Q: What does HSE06 on r2SCAN geometries give for an O atom (bonded to 3 In and 1 Zn; 3.42 Å from the defect) at an O vacancy (charge 0; the missing O was bonded to 1 Ga and 3 Zn; nearest metals Zn at 1.7 Å, Zn at 1.8 Å, Ga at 1.8 Å, Zn at 2.6 Å and In at 3.4 Å) in amorphous InGaZnO4 (remark: such values missed their lab check; a learned potential made the glass)?
A: The ¹⁷O quadrupolar coupling constant C_Q is -3.31 MHz.